HSE run on SrPtSn2Si in I4mm, tetragonal finished: E_f = -0.65 eV atom⁻¹